First-principles data

harmonic transition-state theory on r2SCAN+rVV10//rev-vdW-DF2 run on the reaction Rh(CH2CHCHCH2)(Cp)* → Rh(cyclo[CCHCHCHCH])(CH2CHCHCH2)* + H* on Rh(111) precovered with 5.7 NH per nm², 1.57 nm² cell (remark: the same calculation in rev-vdW-DF2 missed its lab check on clean surfaces' barriers; an adsorbate's ring lies on the surface, and has nearly left its metal; an adsorbed state may be short-lived; the slab's lower magnetic state isn't used; may be too fast, as any rise to the separated fragments isn't counted) finished: log10 of the forward rate constant in s⁻¹ at 200 °C = 10.0, log10 of the forward rate constant in s⁻¹ at 300 °C = 10.5, log10 of the forward rate constant in s⁻¹ at 400 °C = 10.9